| Compound | System | Functional | Remark | in-plane IR intensity per cell (x + y) [km/mol] |
|---|---|---|---|---|
| (110)-oriented silicon with hydrogen surface termination outside the reaction site | band of the bend of SiH bonded to three Si (2 modes per cell) at the reacting site before the step SiH2Cl* → SiH* + HCl(g) (at two bonded surface atoms (Ge-SiH2Cl and Ge-H)), 1.3 nm² surface cell | GGA-PBEsol | not checked against measurements; rough, from few k-points | 650 |